DFT results

With r2SCAN meta-GGA, we obtain for an O atom (bonded to 1 In and 3 Zn; 3.78 Å from the defect) at an O vacancy (charge 0; the missing O was bonded to 2 In and 2 Zn; nearest metals Zn at 1.5 Å, Zn at 1.9 Å, In at 1.9 Å, In at 2.4 Å and Ga at 3.5 Å) in amorphous InGaZnO₄ generated with a cooling rate of 270 K/ps (remark: such values missed their lab check; a learned potential made the glass) a quadrupole coupling C_Q of ¹⁷O of 2.50 MHz and a field-gradient asymmetry η of 0.41.